{"formula": "ZrFeCo", "sg": "Imma", "xc": "r2SCAN meta-GGA", "magnetic moment [μB/atom]": 0.93}
{"formula": "orthorhombic MgSiAsP", "sg": "I2_12_12_1", "xc": "AMSET without the carriers' screening of phonons (r²SCAN's bands fitted to HSE06's, with spin-orbit coupling)", "mobility of holes at 900 K by AMSET [cm²/(V s)]": 15, "peak power factor with holes at 900 K by AMSET [μW/(cm K²)]": 18.1, "Seebeck coefficient with 10¹⁹ holes per cm³ at 900 K by AMSET [μV/K]": 480, "peak figure of merit with holes at 900 K for an assumed lattice": 0.99, "mobility of holes at 900 K by AMSET along the second-best axis [cm²/(V s)]": 14, "rate at which polar phonons scatter holes in the pure crystal at 900 K [per ps]": 112.4}
{"formula": "orthorhombic ScPtCu2", "sg": "Pmmn", "xc": "r2SCAN meta-GGA", "density [g/cm³]": 10.46, "energy above competing phases [meV/atom]": 47, "cohesive energy [eV/atom]": 4.99, "states at Fermi level [per eV per atom]": 0.40}
{"formula": "tetragonal LiZr3In4", "sg": "I4/mmm", "xc": "DFT (PBEsol)", "volume [Å³/atom]": 20.8}
{"formula": "rhombohedral BiZnO3", "sg": "R3", "xc": "r2SCAN meta-GGA", "electronic permittivity by r2SCAN": 6.44}
{"formula": "ZnCo2S4", "sg": "Fd-3m", "case": "(331) surface, no spin", "xc": "r2SCAN meta-GGA", "surface energy [J/m2]": 1.19}
{"formula": "LN-type ZnTiO3", "experiment": "ZnTiO3 (R-3): band gap = 3.06 eV, density = 5.16 g/cm³", "xc": "HSE06 hybrid DFT", "theoretical least direct gap [eV]": 4.70, "density [g/cm³]": 5.23, "energy above competing phases [meV/atom]": 53}
{"formula": "β-Mg2P2O7", "sg": "C2/m", "xc": "HSE06 hybrid DFT", "magnetic moment [μB/atom]": 0.00}